DFT results

formula, space group, case, theory, remark, result
tetragonal Cu2NiSi, I4/mmm, -, LDA (VWN), -, DOS within ~0.2 eV of EF 0.356 states/eV per atom; mean magnitude of the group velocity on the Fermi surface 6.473 10⁵ m/s
tetragonal ordered CuS0.5Te0.5, I-42d, -, N12-SX, -, calculated bandgap energy 0.00 eV
orthorhombic GaAu2BaGe, F222, -, r2SCAN meta-GGA, -, cell volume per atom 23.2 Å3/atom
tetragonal AlCoMn, P4/nmm, -, DFT (PBEsol), without LO-TO splitting, highest Γ-point phonon frequency 360 1/cm
YZnIn2, P4/mmm, -, HSE06 hybrid DFT, -, calculated bandgap energy 0.00 eV
rhombohedral Zn2CdBe2S5, R3m, at 16 GPa, mBEEF, -, cell volume per atom 15.9 Å3/atom
rhombohedral Cu2V2C, R-3m, -, r2SCAN meta-GGA, -, ρ_calc 6.956 g/cm3; average nearest-neighbor distance 2.195 Å; lattice parameter a 2.834 Å; unit-cell parameter c 24.80 Å; avg. NN distance at the Cu site (12 neighbors) 2.701 Å
rhombohedral CdK2Rb2P2, R-3m, -, r2SCAN meta-GGA, -, lattice parameter a 5.878 Å; unit-cell parameter c 26.91 Å; ρ_calc 2.620 g/cm3; average nearest-neighbor distance 2.940 Å
W5Ag, Cmmm, -2% biaxial strain in the (001) plane, r2SCAN meta-GGA, -, lattice parameter a 4.461 Å; unit cell dimension b 9.143 Å; unit-cell parameter c 4.653 Å; ρ_calc 17.97 g/cm3; average nearest-neighbor distance 2.673 Å; min. W–1NN distance 2.621 Å
Ag4SrP2, R-3m, -, r2SCAN meta-GGA, without LO-TO splitting, highest Γ-point phonon frequency 235 1/cm
cubic CuPtCoTi, F-43m, -, r2SCAN meta-GGA, -, lattice parameter a 5.932 Å; ρ_calc 11.63 g/cm3; average nearest-neighbor distance 2.569 Å
tetragonal ordered SrSe0.5Te0.5, P4/mmm, -, r2SCAN meta-GGA, -, enthalpy of formation -2.17 eV per atom
orthorhombic Al3SbTe2, Immm, -, PET-OMAD-S (machine-learned potential), -, cell volume per atom 23.6 Å3/atom
rhombohedral Zn2Hg2CdO5, R3m, -, CHGNet 0.3.0 (machine-learned potential), -, cell volume per atom 15.6 Å3/atom
NbV2MoB4, Amm2, -, DFT (PBEsol), -, Debye temperature from elastic constants 861.2 K
orthorhombic PtLuP, Amm2, -, DFT (PBEsol), -, cell volume per atom 17.7 Å3/atom
orthorhombic TiZrGe2O8, Immm, at 5 GPa, optB88-vdW, -, lowest Γ-point phonon frequency excluding acoustic modes (imaginary reported as negative) -38.41 1/cm
hexagonal Al3CuMg3Si2, P-62m, -, HSE06 hybrid DFT, -, DOS within ~0.2 eV of EF 0.251 states/eV per atom
cubic AuAgTi6, Pm-3, -, PET-MAD-S 1.6 (machine-learned potential), -, enthalpy of formation -0.18 eV per atom
Rb2Na3LiH6, C2, -, DFT (PBEsol), -, direction-averaged optical dielectric constant 3.182; isotropically averaged refractive index n(λ → ∞) 1.784
HfIrCu2, P4/mmm, on the lattice of HfIrRh2, DFT-LDA, -, DOS within ~0.2 eV of EF 0.741 states/eV per atom; mean magnitude of the group velocity on the Fermi surface 3.460 10⁵ m/s
tetragonal ZnSr2Te2F2, P-4m2, -, mBEEF, -, cell volume per atom 24.6 Å3/atom
monoclinic Au4H4SeS3, Cm, -, optB88-vdW, -, calculated lowest direct band-gap energy E_dir 1.873 eV
tetragonal PtCa2LaBa, P4/mmm, -, DFT (PBEsol), -, DOS within ~0.2 eV of EF 0.822 states/eV per atom; VRH shear modulus G 16.79 GPa; Hill-averaged Young's modulus 43.03 GPa; elastic modulus C11 56.14 GPa; elastic modulus C12 14.19 GPa; elastic modulus C13 18.55 GPa